compound	system	method	remark	result
amorphous In-Ga-Zn oxide (In:Ga:Zn = 4:2:3)	In atom (bonded to 5 O; 3.76 Å from the defect) at an O vacancy holding two H (charge +2; as one H on metal and a hydroxyl; the missing O was bonded to 4 In; nearest metals In at 2.1 Å, In at 2.3 Å, In at 2.6 Å, In at 2.6 Å and In at 3.3 Å)	r2SCAN	not checked against measurements; a learned potential made the glass; without the cell's charged background, about 0.2 eV higher per unit of positive charge; with the core hole its sign may differ	initial-state ΔBE(In 1s) vs. the In mean in the defect-free film -0.10 eV; In 1s binding energy shift without final-state effects, relative to the same atom in the absence of the defect -0.05 eV
transition state in the aqueous cleavage of the Ge-H bond of GeH(GeH3)2-H (a cluster model of germanium) by HO2⁻ (keeping its O-O bond)	3 further explicit waters, etchant at 1 mol/L, direct path with no adduct; at this point: Ge-O forms, Ge-H breaks and H transfer	ωB97M-V/SMD//B3LYP-D4	-	Wiberg bond index of the Ge–H bond to the leaving group 0.27; IAO-derived charge of the germanium center 0.44 e; IAO partial charge of the leaving hydrogen atom -0.29 e; WBI of the forming Ge–O bond 0.61
clean Si(001)-2×1, strained by +3.0% in its plane, with its top layer of P	reaction 2 P (top layer) → P2(g) + a dimer vacancy (desorption of a group V dimer) at the two atoms of one dimer (bare P and bare P), 2.51 nm² cell	r2SCAN+rVV10	not checked against measurements; for the first to leave a perfect terrace; no saddle was found	activation barrier 5.12 eV
the reaction B2* → 2 B* on Si-terminated tetragonal WSi2(112)	-	rev-vdW-DF2	not checked against measurements; an adsorbed atom has sunk below the surface	reaction energy E_rxn, non-interacting separate adsorbates 0.24 eV